Within transition-state theory on ωB97M-V//r2SCAN+rVV10, trimethylindium adsorbed on a full inhibitor layer of (dimethylamino)trimethylsilane (bound by SiMe3(NMe2) + H* → SiC3H9* + C2H7N; 2.5 per nm²), less one molecule per cell, on amorphous HfO$_{2}$ with 6.7×10¹⁴ OH/cm² (1.19 nm² cell) (remark: not checked against measurements; one patch of a glass that a learned potential made; with estimated vibrations) is found to have an Arrhenius activation energy E$_{a}$,des for desorption of the intact molecule, T = 250 °C of 1.30 eV, a log10 of the rate coefficient for molecular desorption in s⁻¹ at 150 °C of 4.4, a log10 of the rate coefficient for molecular desorption in s⁻¹ at 250 °C of 7.4 and a log10 of the rate coefficient for molecular desorption in s⁻¹ at 350 °C of 9.4.

H2O adsorbed on a full inhibitor layer of butyltrihydroxysilane (bound by Si(nBu)(OH)3 → SiC4H11O3* + ½ H2; 5.4 per nm²) on clean (110) facet of W (1.48 nm² cell) was studied in transition-state theory on optB88-vdW//r2SCAN+rVV10 (remark: r2SCAN+rVV10 missed its lab check on layers' densities and losses; includes a rearrangement of the surface), where its Arrhenius activation energy E$_{a}$,des for desorption of the intact molecule, T = 250 °C equals 0.63 eV, its log10 of the rate coefficient for molecular desorption in s⁻¹ at 150 °C equals 9.4, its log10 of the rate coefficient for molecular desorption in s⁻¹ at 250 °C equals 10.8, its log10 of the rate coefficient for molecular desorption in s⁻¹ at 350 °C equals 11.8 and its log10 of the rate coefficient for molecular desorption in s⁻¹ at 450 °C equals 12.5.

Dimethylbis(methylcyclopentadienyl)hafnium adsorbed on clean (0001) facet of Ru (1.57 nm² cell) was studied in transition-state theory on r2SCAN+rVV10 (remark: the adsorbed molecule has a nearly broken bond), where its Arrhenius activation energy E$_{a}$,des for desorption of the intact molecule, T = 250 °C equals 3.22 eV, its log10(ν$_{des}$ / s⁻¹) for desorption of the intact molecule at 250 °C equals 19.7, its log10 of the rate coefficient for molecular desorption in s⁻¹ at 150 °C equals -18.6, its log10 of the rate coefficient for molecular desorption in s⁻¹ at 250 °C equals -11.3, its log10 of the rate coefficient for molecular desorption in s⁻¹ at 350 °C equals -6.3 and its log10 of the rate coefficient for molecular desorption in s⁻¹ at 450 °C equals -2.8.

(cyclopentadienyl)tris(dimethylamido)hafnium adsorbed on clean (111) facet of Ir (1.02 nm² cell) was studied in transition-state theory on r2SCAN+rVV10 (remark: crowded by its periodic images; the adsorbed molecule has a nearly broken bond), where its Arrhenius activation energy E$_{a}$,des for desorption of the intact molecule, T = 250 °C equals 3.89 eV, its log10(ν$_{des}$ / s⁻¹) for desorption of the intact molecule at 250 °C equals 22.6, its log10 of the rate coefficient for molecular desorption in s⁻¹ at 150 °C equals -23.8, its log10 of the rate coefficient for molecular desorption in s⁻¹ at 250 °C equals -15.0, its log10 of the rate coefficient for molecular desorption in s⁻¹ at 350 °C equals -8.9 and its log10 of the rate coefficient for molecular desorption in s⁻¹ at 450 °C equals -4.6.

Bis(ethylcyclopentadienyl)ruthenium adsorbed on a full inhibitor layer of diethyl sulfide (bound by Et2S → C2H5S* + C2H5*; 2.2 per nm²) on clean TiN(100) (1.78 nm² cell) was studied in transition-state theory on optB88-vdW//r2SCAN+rVV10 (remark: not checked against measurements; with estimated vibrations), where its Arrhenius activation energy E$_{a}$,des for desorption of the intact molecule, T = 250 °C equals 0.97 eV, its log10 of the rate coefficient for molecular desorption in s⁻¹ at 150 °C equals 6.7, its log10 of the rate coefficient for molecular desorption in s⁻¹ at 250 °C equals 8.9 and its log10 of the rate coefficient for molecular desorption in s⁻¹ at 350 °C equals 10.4.

Within transition-state theory on r2SCAN+rVV10, (benzene)(1,3-cyclohexadiene)ruthenium adsorbed on bare cubic TaN(100), distorted (1.54 nm² cell) (remark: not checked against measurements; a structure isn't fully relaxed; crowded by its periodic images; the adsorbed molecule has a nearly broken bond; the ideal slab's distortion is peculiar to this cell) is found to have an Arrhenius activation energy E$_{a}$,des for desorption of the intact molecule, T = 250 °C of 3.45 eV, a log10(ν$_{des}$ / s⁻¹) for desorption of the intact molecule at 250 °C of 20.1, a log10 of the rate coefficient for molecular desorption in s⁻¹ at 150 °C of -21.0, a log10 of the rate coefficient for molecular desorption in s⁻¹ at 250 °C of -13.1, a log10 of the rate coefficient for molecular desorption in s⁻¹ at 350 °C of -7.8 and a log10 of the rate coefficient for molecular desorption in s⁻¹ at 450 °C of -4.0.

H2 adsorbed on amorphous Ta2O5 with 4.7 OH per nm², carrying the product of O-H* + Mo(NMe2)4 → O-Mo(NMe2)3* + HNMe2 (with further changes of bonds) (1.27 nm² cell) was studied in transition-state theory on optB88-vdW//r2SCAN+rVV10 (remark: not checked against measurements; one patch of a glass that a learned potential made; the precursor's own reaction is doubtful; the slab has a lower form), where its Arrhenius activation energy E$_{a}$,des for desorption of the intact molecule, T = 250 °C equals 0.08 eV, its log10 of the rate coefficient for molecular desorption in s⁻¹ at 150 °C equals 12.5, its log10 of the rate coefficient for molecular desorption in s⁻¹ at 250 °C equals 12.7, its log10 of the rate coefficient for molecular desorption in s⁻¹ at 350 °C equals 12.8 and its log10 of the rate coefficient for molecular desorption in s⁻¹ at 450 °C equals 12.9.

Within transition-state theory on r2SCAN+rVV10, tris(tert-butoxy)(hydroxy)silane adsorbed on a full inhibitor layer of aniline (bound by aniline → C6H6N* + ½ H2; 2.6 per nm²) on clean (110) facet of Mo (1.54 nm² cell) (remark: not checked against measurements; with estimated vibrations) is found to have an Arrhenius activation energy E$_{a}$,des for desorption of the intact molecule, T = 250 °C of 0.89 eV, a log10(ν$_{des}$ / s⁻¹) for desorption of the intact molecule at 250 °C of 19.7, a log10 of the rate coefficient for molecular desorption in s⁻¹ at 150 °C of 9.0, a log10 of the rate coefficient for molecular desorption in s⁻¹ at 250 °C of 11.1 and a log10 of the rate coefficient for molecular desorption in s⁻¹ at 350 °C of 12.4.

Bis(N,N'-diisopropylacetamidinato)manganese adsorbed on a full inhibitor layer of (dimethylamino)trimethylsilane (bound by SiMe3(NMe2) + H* → SiC3H9* + C2H7N; 2.8 per nm²) on amorphous SiO$_{2}$ with 4.1×10¹⁴ OH/cm² (1.45 nm² cell) was studied in transition-state theory on optB88-vdW//r2SCAN+rVV10 (remark: not checked against measurements; one patch of a glass that a learned potential made; the slab has a lower form; with estimated vibrations), where its Arrhenius activation energy E$_{a}$,des for desorption of the intact molecule, T = 250 °C equals 1.18 eV, its log10 of the rate coefficient for molecular desorption in s⁻¹ at 150 °C equals 5.9, its log10 of the rate coefficient for molecular desorption in s⁻¹ at 250 °C equals 8.6 and its log10 of the rate coefficient for molecular desorption in s⁻¹ at 350 °C equals 10.4.

MoO2Cl2 adsorbed on a full inhibitor layer of bis(dimethylamino)dimethylsilane (bound by SiMe2(NMe2)2 + H* → SiC4H12N* + C2H7N; 2.0 per nm²) on a-MoO$_{3}$ surface (4.1 OH nm⁻²) representing the native oxide of molybdenum (1.46 nm² cell) was studied in transition-state theory on r2SCAN+rVV10 (remark: not checked against measurements; one patch of a glass that a learned potential made; with estimated vibrations), where its Arrhenius activation energy E$_{a}$,des for desorption of the intact molecule, T = 400 °C equals 0.74 eV, its log10(ν$_{des}$ / s⁻¹) for desorption of the intact molecule at 400 °C equals 18.1, its log10 of the rate coefficient for molecular desorption in s⁻¹ at 250 °C equals 11.0 and its log10 of the rate coefficient for molecular desorption in s⁻¹ at 400 °C equals 12.6.

Within transition-state theory on HSE06-D3(BJ)//r2SCAN+rVV10, MoO2Cl2 adsorbed on a full inhibitor layer of trimethoxy(phenyl)silane (bound by SiPh(OMe)3 + H* → SiC8H11O2* + CH4O; 1.8 per nm²), less one molecule per cell, on amorphous Al$_{2}$O$_{3}$ with 7.2×10¹⁴ OH/cm² (1.11 nm² cell) (remark: not checked against measurements; one patch of a glass that a learned potential made; the slab has a lower form; with estimated vibrations) is found to have an Arrhenius activation energy E$_{a}$,des for desorption of the intact molecule, T = 400 °C of 1.55 eV, a log10 of the rate coefficient for molecular desorption in s⁻¹ at 250 °C of 2.9, a log10 of the rate coefficient for molecular desorption in s⁻¹ at 400 °C of 6.2 and a log10 of the rate coefficient for molecular desorption in s⁻¹ at 550 °C of 8.3.

H2 adsorbed on β-Si3N4(0001) with 6.0 OH and 6.0 NH per nm², carrying the product of O-H* + RuCp2 → O-Ru(C5H5)* + CpH (1.50 nm² cell) was studied in transition-state theory on rev-vdW-DF2//r2SCAN+rVV10 (remark: not checked against measurements; the slab has a lower form), where its Arrhenius activation energy E$_{a}$,des for desorption of the intact molecule, T = 250 °C equals 0.40 eV, its log10 of the rate coefficient for molecular desorption in s⁻¹ at 150 °C equals 10.5, its log10 of the rate coefficient for molecular desorption in s⁻¹ at 250 °C equals 11.4, its log10 of the rate coefficient for molecular desorption in s⁻¹ at 350 °C equals 12.1 and its log10 of the rate coefficient for molecular desorption in s⁻¹ at 450 °C equals 12.5.

Within transition-state theory on rev-vdW-DF2//r2SCAN+rVV10, tetrakis(dimethylamido)hafnium adsorbed on bare Ta(110) (1.23 nm² cell) (remark: this method missed its lab check on desorption) is found to have an Arrhenius activation energy E$_{a}$,des for desorption of the intact molecule, T = 250 °C of 2.82 eV, a log10 of the rate coefficient for molecular desorption in s⁻¹ at 150 °C of -11.1, a log10 of the rate coefficient for molecular desorption in s⁻¹ at 250 °C of -4.7, a log10 of the rate coefficient for molecular desorption in s⁻¹ at 350 °C of -0.3 and a log10 of the rate coefficient for molecular desorption in s⁻¹ at 450 °C of 2.8.

Within transition-state theory on HSE06-D3(BJ)//r2SCAN+rVV10, Hf(NO3)4 adsorbed on wurtzite CoO(0001) with 5.7 bridging OH per nm² (a model of cobalt's native oxide) (1.40 nm² cell) (remark: not checked against measurements; includes a rearrangement of the surface; the adsorbed molecule has a nearly broken bond) is found to have an Arrhenius activation energy E$_{a}$,des for desorption of the intact molecule, T = 250 °C of 2.68 eV, a log10 of the rate coefficient for molecular desorption in s⁻¹ at 150 °C of -13.6, a log10 of the rate coefficient for molecular desorption in s⁻¹ at 250 °C of -7.5, a log10 of the rate coefficient for molecular desorption in s⁻¹ at 350 °C of -3.4 and a log10 of the rate coefficient for molecular desorption in s⁻¹ at 450 °C of -0.4.

Within transition-state theory on rev-vdW-DF2//r2SCAN+rVV10, MoCl5 adsorbed on hydroxylated rutile SnO$_{2}$(110) with terminal and bridging OH at 4.7 and 4.7 per nm² respectively (1.29 nm² cell) (remark: not checked against measurements; includes a surface proton's move; sensitive to the slab's thickness) is found to have an Arrhenius activation energy E$_{a}$,des for desorption of the intact molecule, T = 250 °C of 1.60 eV, a log10 of the rate coefficient for molecular desorption in s⁻¹ at 150 °C of -1.1, a log10 of the rate coefficient for molecular desorption in s⁻¹ at 250 °C of 2.5, a log10 of the rate coefficient for molecular desorption in s⁻¹ at 350 °C of 5.0 and a log10 of the rate coefficient for molecular desorption in s⁻¹ at 450 °C of 6.8.

Within transition-state theory on rev-vdW-DF2//r2SCAN+rVV10, H2O adsorbed on a full inhibitor layer of butanethiol (bound by BuSH + OH* → C4H9S* + H2O; 3.8 per nm²) on model ruthenium native oxide, disordered RuO$_{2}$ on Ru(0001), OH density 3.8 per nm² (1.57 nm² cell) (remark: r2SCAN+rVV10 missed its lab check on layers' densities and losses; its electronic state is in doubt; one patch of a glass that a learned potential made) is found to have an Arrhenius activation energy E$_{a}$,des for desorption of the intact molecule, T = 250 °C of 0.66 eV, a log10 of the rate coefficient for molecular desorption in s⁻¹ at 150 °C of 9.5, a log10 of the rate coefficient for molecular desorption in s⁻¹ at 250 °C of 11.0, a log10 of the rate coefficient for molecular desorption in s⁻¹ at 350 °C of 12.0 and a log10 of the rate coefficient for molecular desorption in s⁻¹ at 450 °C of 12.7.

Within transition-state theory on r2SCAN+rVV10, HfCl4 adsorbed on a full inhibitor layer of (dimethylamino)trimethylsilane (bound by SiMe3(NMe2) → SiC5H14N* + ½ H2; 2.0 per nm²) on clean (111) facet of Rh (0.99 nm² cell) (remark: not checked against measurements; it binds more strongly between the inhibitors; r2SCAN+rVV10's magnetism here may be an artefact; with estimated vibrations) is found to have an Arrhenius activation energy E$_{a}$,des for desorption of the intact molecule, T = 250 °C of 0.61 eV, a log10(ν$_{des}$ / s⁻¹) for desorption of the intact molecule at 250 °C of 16.5, a log10 of the rate coefficient for molecular desorption in s⁻¹ at 150 °C of 9.2, a log10 of the rate coefficient for molecular desorption in s⁻¹ at 250 °C of 10.6 and a log10 of the rate coefficient for molecular desorption in s⁻¹ at 350 °C of 11.5.

Bis(ethylcyclopentadienyl)ruthenium adsorbed on hydroxylated wurtzite ZnO(0001), with 5.6 bridging OH per nm² (1.08 nm² cell) was studied in transition-state theory on ωB97M-V//r2SCAN+rVV10 (remark: not checked against measurements; the polar slab has an unscreened field), where its Arrhenius activation energy E$_{a}$,des for desorption of the intact molecule, T = 250 °C equals 1.09 eV, its log10 of the rate coefficient for molecular desorption in s⁻¹ at 150 °C equals 4.6, its log10 of the rate coefficient for molecular desorption in s⁻¹ at 250 °C equals 7.2, its log10 of the rate coefficient for molecular desorption in s⁻¹ at 350 °C equals 8.8 and its log10 of the rate coefficient for molecular desorption in s⁻¹ at 450 °C equals 10.0.

Within transition-state theory on rev-vdW-DF2//r2SCAN+rVV10, bis(ethylcyclopentadienyl)ruthenium adsorbed on a full inhibitor layer of 1,2,4-triazole (bound by triazole → C2H2N3* + ½ H2; 5.4 per nm²), less one molecule per cell, on clean (111) facet of Cu (1.48 nm² cell) (remark: not checked against measurements; with estimated vibrations) is found to have an Arrhenius activation energy E$_{a}$,des for desorption of the intact molecule, T = 250 °C of 0.56 eV, a log10 of the rate coefficient for molecular desorption in s⁻¹ at 150 °C of 11.6 and a log10 of the rate coefficient for molecular desorption in s⁻¹ at 250 °C of 12.9.

Within transition-state theory on rev-vdW-DF2//r2SCAN+rVV10, (benzene)(1,3-cyclohexadiene)ruthenium adsorbed on bare C54 TiSi$_{2}$(001) surface (1.57 nm² cell) (remark: not checked against measurements; the adsorbed molecule has a nearly broken bond; the slab has a lower form) is found to have an Arrhenius activation energy E$_{a}$,des for desorption of the intact molecule, T = 250 °C of 2.94 eV, a log10 of the rate coefficient for molecular desorption in s⁻¹ at 150 °C of -16.0, a log10 of the rate coefficient for molecular desorption in s⁻¹ at 250 °C of -9.3, a log10 of the rate coefficient for molecular desorption in s⁻¹ at 350 °C of -4.8 and a log10 of the rate coefficient for molecular desorption in s⁻¹ at 450 °C of -1.5.

Within transition-state theory on r2SCAN+rVV10, Si3H8 adsorbed on bare Si$_{0.5}$Ge$_{0.5}$(100) slab whose surface dimers are buckled with p(2×2) periodicity (1.22 nm² cell) (remark: not checked against measurements; one random arrangement of the alloy) is found to have an Arrhenius activation energy E$_{a}$,des for desorption of the intact molecule, T = 250 °C of 0.69 eV, a log10(ν$_{des}$ / s⁻¹) for desorption of the intact molecule at 250 °C of 17.1, a log10 of the rate coefficient for molecular desorption in s⁻¹ at 150 °C of 8.8, a log10 of the rate coefficient for molecular desorption in s⁻¹ at 250 °C of 10.4, a log10 of the rate coefficient for molecular desorption in s⁻¹ at 350 °C of 11.4 and a log10 of the rate coefficient for molecular desorption in s⁻¹ at 450 °C of 12.2.

H2 adsorbed on amorphous WO3 with 4.1 OH per nm² (a model of tungsten's native oxide), carrying the product of Mo(PhEt)2 → Mo(PhEt)* + PhEt (1.46 nm² cell) was studied in transition-state theory on r2SCAN+rVV10 (remark: not checked against measurements; one patch of a glass that a learned potential made; the precursor's own reaction is doubtful), where its Arrhenius activation energy E$_{a}$,des for desorption of the intact molecule, T = 250 °C equals 0.02 eV, its log10(ν$_{des}$ / s⁻¹) for desorption of the intact molecule at 250 °C equals 13.2, its log10 of the rate coefficient for molecular desorption in s⁻¹ at 150 °C equals 12.9, its log10 of the rate coefficient for molecular desorption in s⁻¹ at 250 °C equals 13.0, its log10 of the rate coefficient for molecular desorption in s⁻¹ at 350 °C equals 13.0 and its log10 of the rate coefficient for molecular desorption in s⁻¹ at 450 °C equals 13.0.

Tetrakis(dimethylamido)zirconium adsorbed on a full inhibitor layer of aniline (bound by aniline + OH* → C6H6N* + H2O; 2.3 per nm²), less one molecule per cell, on hydroxylated ZrO$_{2}$(-111) in the monoclinic phase, with 4.5 bridging OH/nm² (1.33 nm² cell) was studied in transition-state theory on rev-vdW-DF2//r2SCAN+rVV10 (remark: not checked against measurements; with estimated vibrations), where its Arrhenius activation energy E$_{a}$,des for desorption of the intact molecule, T = 250 °C equals 1.50 eV, its log10 of the rate coefficient for molecular desorption in s⁻¹ at 150 °C equals 7.4 and its log10 of the rate coefficient for molecular desorption in s⁻¹ at 250 °C equals 10.8.